Calculated properties

We ran r²SCAN+rVV10 on the Ru/o-Hf₀.₅Zr₀.₅O₂/Ru stack in short circuit ((111)-oriented Pca2_1 film, (0001)-oriented metal) (6 cation planes thick, ordered alloy, hcp Ru strained to fit the film, abrupt single-domain model, polarization counted from cubic fluorite, with Pt in place of the metal of the electrode's first plane at its top interface, polarized toward the top interface, at the interface that the polarization points away from) (remark: not checked against measurements) and found that its areal density of contacts between hafnium in the film and ruthenium in the electrode is 15.5 per nm², its shortest Hf(film)–Ru(electrode) distance is 2.99 angstrom and its average Hf–Ru contact length (Hf in the film, Ru in the electrode) is 3.43 angstrom.